Simulation summary

DFT-HSE06 predicts that the Crᵢ–Au_Si center in diamond cubic Si (Fd-3m, cubic) (charge +1, spin 1, about C3v symmetry, nucleus: Si with 3 Si at 2.33 Å and 1 Au at 2.36 Å, 4.95 Å from the atom with the most spin) (remark: may be spin-contaminated; the isotropic part lacks core polarization) has a principal ²⁹Si hyperfine value (smallest in size) of -0.38 MHz, a principal ²⁹Si hyperfine value (middle in size) of -0.38 MHz and a principal ²⁹Si hyperfine value (largest in size) of 34.5 MHz.

DFT-HSE06 predicts that H interstitial in amorphous In-Sn-Zn-O (In:Sn:Zn = 4:1:1) (150-atom supercell, sample 4, EF at the CBM, referenced to ½H₂) (remark: a learned potential made the glass; not checked against measurements) has a formation energy at the most stable site (charge +1) of -1.44 eV and a formation energy at the most stable site (charge -1, counting only the hydride at -1) of 1.31 eV.

r2SCAN+rVV10 predicts that isolated Sc atom on defective free-standing ML 1T-TiS₂ (one V_S, upper S sublayer) (where the adatom comes to rest after approaching the upper face) (remark: this method missed its lab check) has a height above the sheet's mid-plane of 1.49 Å.

PBEsol on r2SCAN geometries predicts that antimony diffusion by exchange with a vacancy in TaSi₂ (P6₂22, hexagonal) (substituting for Si, as a complex with a vacant Si site) (remark: not checked against measurements; activation energies built on it missed their lab check) has a migration barrier (along [1-10]) of 1.26 eV, a upper bound on the migration barrier (in all three dimensions) of 1.32 eV and a top of the highest hop in which the guest moves (above the lowest guest-vacancy pair) of 0.89 eV.

rev-vdW-DF2//r2SCAN+rVV10 predicts that H2O2 adsorbed on α-cristobalite SiO2(101) with 4.9 F per nm² (coverage 0.61 per nm², intact) (remark: not checked against measurements) has an adsorption energy (negative if bound) of -0.32 eV.

DFT-HSE06 gives C on Al's site next to Si on Al's site in α-Al2O3 (R-3c) (charge +1, spin 1/2, about C3 symmetry, nucleus: Al with 6 O at 1.88 to 1.96 Å, 2.76 Å from the atom with the most spin) (remark: the isotropic part lacks core polarization) an isotropic ²⁷Al hyperfine coupling a of -6.78 MHz and an axial ²⁷Al hyperfine coupling b (A∥ = a + 2b) of 1.54 MHz.

PBE0-D3(BJ)/SMD//B3LYP-D4 with no outer waters gives the complexation reaction [Ga(H₂O)₆]³⁺ + C₄H₁₃N₃ = [Ga(C₄H₁₃N₃)(H₂O)₃]³⁺ + 3 H₂O in water (ligand, in any protonation state: diethylenetriamine) (remark: the same calculation in ωB97M-V/SMD missed its lab check; the method's mean absolute error on like measurements is 10.0 log units) a log10 of the binding constant at 25 °C of 29.6.

r2SCAN+rVV10 predicts that one N2 molecule in amorphous SiO_x network with stoichiometry x = 1.75 (represented by Si₄₀O₇₀) (most stable site in a single supercell, center 3.23 Å from the nearest unperturbed host atom, shortest guest–host distance d(N–O) = 3.11 Å) (remark: not checked against measurements; the glass is a bond-switching model) has a solution energy (from the free gas, negative if bound) of -0.29 eV and a zero-point correction to the solution energy of 0.02 eV.

DFT-r2SCAN gives an O atom (bonded to 2 In and 2 Zn; 3.32 Å from the defect) at an O vacancy (charge 0; the missing O was bonded to 2 In and 2 Zn; nearest metals Zn at 1.7 Å, In at 1.8 Å, In at 2.1 Å, Zn at 2.3 Å and Zn at 3.0 Å) in amorphous indium zinc oxide with an atomic In:Zn ratio of 1:1 (remark: not checked against measurements; a learned potential made the glass; with the core hole its sign may differ) an initial-state O 1s binding-energy shift (relative to its element's mean in the defect-free film) of -0.15 eV and an initial-state O 1s binding-energy shift (relative to the same atom without the defect) of 0.05 eV.

DFT-r2SCAN predicts that cleavage fracture on a (111) plane decorated with Sn_Cu substitutional defects in Cu (Fm-3m, cubic) (1 Sn per primitive in-plane unit cell (planar density 18.09 × 10¹⁴ cm⁻²), electrically neutral cell, fracture plane between layers originally 2.06 Å apart) (remark: not checked against measurements) has a change in the rigid work of separation per Sn atom (from the pure crystal's) of -0.64 eV, a peak traction (in rigid separation) of 7.34 GPa and a relative change in the peak traction (from the pure crystal's) of -67.0 %.

DFT-r2SCAN gives the Va_O–Y_Zr center in zircon-type ZrSiO₄ (defect charge of +1) (remark: such values missed their lab check) an initial-state O 1s binding-energy shift from the perfect crystal (one atom 4.9 Å from the defect's centre) of 0.50 eV, an initial-state O 1s binding-energy shift from the perfect crystal (one atom 5.2 Å from the defect's centre) of 1.33 eV and an initial-state Si 2p binding-energy shift from the perfect crystal (one atom 6.3 Å from the defect's centre) of 0.55 eV.

HSE06 on r2SCAN geometries gives a hydroxyl's O at interstitial H (charge +1) in amorphous In-Ga-Zn-O (In:Ga:Zn = 1:3:6) (remark: such values missed their lab check; a learned potential made the glass; some sites aren't minima in HSE06; some sites include a lasting rearrangement of the glass) a size of the quadrupole coupling C_Q of ¹⁷O (mean over the 3 sites where it's bonded to 1 In and 1 Zn) of 7.30 MHz, a size of the quadrupole coupling C_Q of ¹⁷O (mean over the 6 sites where it's bonded to 1 In and 2 Zn) of 4.48 MHz and a size of the quadrupole coupling C_Q of ¹⁷O (mean over the 8 sites where it's bonded to 3 Zn) of 4.62 MHz.

PBE0-D3(BJ)//ωB97X-D3(BJ) predicts that the gas-phase ion-pair formation e⁻ + Fe(CO)(NO)2 → Fe(NO)2⁻ + CO⁺ + e⁻ (remark: not checked against measurements) has a thermochemical threshold energy at 0 K of 13.53 eV.

PBEsol on HSE06 geometries gives the Nᵢ–Nᵢ center in wurtzite AlN (P6₃mc, hexagonal) (charge -1, spin 1/2, about C1 symmetry, nucleus: Al with 5 N at 1.93 to 2.04 Å, 2.04 Å from the atom with the most spin) a quadrupole coupling eQVzz/h of ²⁷Al of -1.75 MHz and a net spin on the atom (in its Voronoi cell) of 0.017 electrons.

rev-vdW-DF2 gives the band of the bend of CH bonded to two C and Mo (mixed with the in-plane vibration of H bonded to three Mo; the 2nd highest in wavenumber of 3 such; one mode per cell) at the reacting site after the step C5H5* → C5H4* + H* (earlier: Cp is adsorbed alone) on bare Mo(110) (1.1 nm² cell) (remark: such values missed their lab check in r2SCAN+rVV10; the product may have lower forms) a harmonic wavenumber of 826 cm-1.

LAK on r2SCAN geometries predicts that an In atom (bonded to 5 O; 2.94 Å from the defect) at interstitial H (charge -1; as a hydroxyl; nearest metals Zn at 2.5 Å, In at 2.7 Å, In at 2.9 Å, In at 2.9 Å and In at 3.1 Å) in amorphous indium zinc oxide with an atomic In:Zn ratio of 5:1 (remark: such values missed their lab check, which had only other elements; a learned potential made the glass; it may ionize in a larger cell; metals trap two of the electrons, and in HSE06 such forms are almost never as stable as charge +1; includes a lasting rearrangement of the glass) has a quadrupole coupling C_Q of ¹¹⁵In of -213 MHz.

HSE06 on r2SCAN geometries gives a Ga atom (neighbours O at 1.87, 1.90, 2.00 and 2.12 Å; H at 1.57 Å; nearest metal Ga at 3.00 Å; 1.57 Å from the defect) at interstitial H (charge -1; as H on metal; nearest metals Ga at 1.6 Å, Ga at 2.3 Å, Ga at 2.4 Å, Ga at 2.8 Å and Ga at 3.0 Å) in amorphous indium gallium oxide with an atomic In:Ga ratio of 1:5 (remark: such values missed their lab check; a learned potential made the glass; usually not the lowest form at this charge) a quadrupole coupling C_Q of ⁷¹Ga of -28.2 MHz and a field-gradient asymmetry η of 0.38.

r2SCAN+rVV10 predicts that polar orthorhombic (Pca21) Hf0.5Zr0.5O2 with S on 1.56% of the anion sites (stress-free, one quasi-random Hf16Zr16O63S cell, uniform polarization reversal with the polar and spacer layers swapping roles) (remark: this method missed its lab check; another path to the same state is lower; real films switch at far lower fields) has an intrinsic coercive field from the path's steepest slope (forward) of 13.7 MV/cm and an intrinsic coercive field from the path's steepest slope (backward) of 11.5 MV/cm.

optB88-vdW//rev-vdW-DF2 predicts that the reaction Co(acac)* → Co* + acac* on Co/Si-terminated CoSi₂(110) (acac: acetylacetonate) (remark: this method puts whole depositions too far uphill) has a reaction energy (each species adsorbed separately) of -0.75 eV.

transition-state theory on RPBE//r2SCAN+rVV10 gives the ligand transfer F* + BCl3 → Cl* + BFCl2, which hands Cl to a top Zr atom (originally bonded to 5 F and 3 O; already with 1 Cl in place of as many F) on fluorinated monoclinic ZrO2(-111), with 18.0 F per nm² (1.33 nm² cell) (remark: r2SCAN+rVV10 missed its lab check on barriers; a lower path may exist; a surface atom is also pulled from its site; the starting surface has a lower form; the surface is metastable, as it has a lower form) a log10 of the rate of crossing the barrier in s⁻¹ (from the gas at 1 Torr, per free site, 150 °C) of -8.8, a log10 of the rate of crossing the barrier in s⁻¹ (from the gas at 1 Torr, per free site, 250 °C) of -7.0 and a log10 of the rate of crossing the barrier in s⁻¹ (from the gas at 1 Torr, per free site, 350 °C) of -5.7.

r2SCAN on r2SCAN+rVV10 geometries predicts that a slab model of the antipolar orthorhombic Pbca Hf₀.₅Zr₀.₅O₂ (100) surface (free-standing, 6 cation layers) (alternating Hf/Zr planes, coverage of 2 O_ads (peroxo) per 27 Å² per side, indexed to a 10.0 × 5.2 × 5.1 Å cell) (remark: not checked against measurements) has a surface energy (mean of both faces, relative to the crystal and free O2 at 0 K) of 2.18 J/m2, an energy relative to the bulk monoclinic (P21/c) phase and free O2 at 0 K of 643.1 meV per cation, an energy of the crystal that it was cut from relative to the bulk monoclinic (P21/c) phase of 40.9 meV per cation and a magnitude of the difference between its faces' vacuum levels of 0.01 eV.

r2SCAN-D4/SMD//B3LYP-D4 gives the aqueous-phase reaction Ga(OH)₂(H₂O)-OGa(OH)₂(H₂O) + H2C2O4 breaking the Ga-O bond (cluster model of Ga₂O₃) (3 additional explicit water molecules, 1 M etchant, pathway in which the metal first binds the incoming group) (remark: this method missed its lab check; no saddle was found, so a constrained structure stands in for it; includes the metal's uptake of water; the metal may hold too few waters; forms with a further bridge, which can be much lower, were left out) a Gibbs energy of the second transition state relative to the separated reactants (Ga-O forms, 25 °C) of -43.8 kJ/mol.

DFT-HSE06 gives the polar Pca2₁ phase of HfO₂ with 12.5 cat.% La and F on 6.25% of anion sites (unstressed, one Hf₂₈La₄O₆₀F₄ special quasi-random structure, single-domain, long axis labelled 1, positive 3 along the polarization relative to the fluorite parent phase) (remark: not checked against measurements) a piezoelectric constant e33 of -1.14 C/m², a piezoelectric constant e31 of -2.05 C/m², a piezoelectric constant e32 of -1.21 C/m², a piezoelectric constant e15 of -0.34 C/m² and a piezoelectric constant e24 of 0.45 C/m².

rev-vdW-DF2 gives an ordered monolayer of the phosphonic acid C2H7O3P (R-PO(OH)2 → RPO3H* + H*, R = ethyl, H* on a surface anion) on uncoated rutile-phase TiO₂(110) (packing density 2.61 molecules/nm², 1 per supercell) (remark: this kind of calculation missed its lab check; sensitive to the slab's thickness) a monolayer thickness (from the uncoated surface's top atom to the molecules', not counting H) of 3.8 Å.

DFT-PBEsol gives HfO₂:(Sr,W) in the polar Pca2₁ phase, on 3.12% and 3.12% of cation sites respectively (fully relaxed, single Hf₃₀SrWO₆₄ SQS) (remark: not checked against measurements) a Hill bulk modulus of 204 GPa and a Hill shear modulus of 106 GPa.

ωB97X-D3(BJ) gives an intermediate of the gas-phase ligand exchange Ni(acac)2 + SiH3N(CH3)2 → Ni(N(CH3)2)(acac) + SiH3OC(CH3)(CHC(CH3)(O)) (triplet, with both the old and the new bonds; acac: acetylacetonate) a Ni-Si distance (additional bond between the two reactants) of 2.55 Å, a Ni-Si Mayer bond order (additional bond between the two reactants) of 0.27, a Ni-H distance (additional bond between the two reactants) of 1.68 Å, a Ni-H Mayer bond order (additional bond between the two reactants) of 0.46, a total Hirshfeld charge on the first reactant's atoms of 0.13 e and a net spin population on the first reactant's atoms of 1.80.

PBE0-D3(BJ) on r2SCAN+rVV10 geometries predicts that the reaction Si-N + HBr → Si-Br + H-N of one molecule with one Si-N bond in amorphous Hf2Si2O5N2 (lowest found in a search over such bonds) (remark: barely checked against measurements; a learned potential made the glass; probably about 0.2 eV too low, to judge by coupled cluster on molecules; the search is unsure in glasses with a metal; the molecule may have easier ways to react; the attacked bond doesn't fully break; a higher saddle may lie on the way) has a transition-state energy (relative to the free gas and the empty glass) of 1.69 eV.

DFT-r2SCAN gives an O atom (bonded to 1 In and 2 Ga; 3.59 Å from the defect) at an O vacancy (charge +2; the missing O was bonded to 1 In and 2 Ga; nearest metals Ga at 2.2 Å, Ga at 2.3 Å, In at 2.5 Å, Ga at 2.8 Å and Ga at 3.6 Å) in amorphous In-Ga oxide (In:Ga = 1:1) (remark: such values missed their lab check; a learned potential made the glass) a quadrupole coupling C_Q of ¹⁷O of 5.07 MHz and a field-gradient asymmetry η of 0.38.

DD-PBE0 on HSE06 geometries gives Hg on Hf's site in monoclinic HfO2 (P21/c) (charge -3, spin 1/2, about C1 symmetry, nucleus: Hf with 7 O at 2.06 to 2.21 Å, 3.89 Å from the atom with the most spin) (remark: this charge is never the stable one; the isotropic part lacks core polarization) an isotropic ¹⁷⁷Hf hyperfine coupling a of 6.78 MHz and an axial ¹⁷⁷Hf hyperfine coupling b (A∥ = a + 2b) of 0.69 MHz.

HSE06 ΔSCF on r2SCAN+rVV10 geometries predicts that a surface O atom (bonded to H, and to Si of the adsorbate; accepting 2 H bonds from O, donating an H bond to O; 1.4 Å above the adsorbate-free surface's top heavy atom) beside reacted SiMe3Cl (split into C3H10OSi (with OH from the slab, with no bond to the surface) and Cl (on Ga)) on GaN(0001), with OH on three in four of the top Ga atoms and H2O on the rest (coverage 0.95 per nm²) (remark: its lab check passed, but had no case like this; the slab has an unscreened polarization field; the surface is metastable, as it has a lower form; the slab's own field lowers the top's lines by roughly 0.2 eV against the substrate's; other products may be lower) has a core-level O 1s binding energy (from the vacuum level of the adsorbate-free surface, calibrated to one measured line) of 536.55 eV.

transition-state theory on r2SCAN+rVV10 predicts that the reaction Zn-O + H2S → Zn-SH + H-O of one molecule with one Zn-O bond in amorphous InGaZnO4 (at one 1.92 Å bond picked as typical, with the attacked Zn bonded to 4 O, and the leaving O to 1 Ga, 1 Zn and 1 In at angles of 110° and 113° to the bond) (remark: not checked against measurements; a learned potential made the glass; other bonds change too; may be several orders of magnitude too high; the search is unsure in glasses with a metal; no tunnelling or back reaction) has a log10 of the rate constant in s⁻¹ (once the molecule is beside the bond, 25 °C) of 8.1 and a log10 of the rate per bond in s⁻¹ (in equilibrium with the gas at 1 bar, 25 °C) of -65.4.

RPBE//rev-vdW-DF2 gives the reaction Ru(CH2CHCHCH2)(PhEt)* → Ru(CH2CHCHCH2)* + PhEt* on Ru(0001) precovered with 10.1 H per nm² (1.59 nm² cell, PhEt: ethylbenzene) (remark: the search may have missed a lower arrangement of the layer; the clean surface was searched harder than the layer) an energy of the transition state less that on the clean surface, both relative to the gas of 0.41 eV.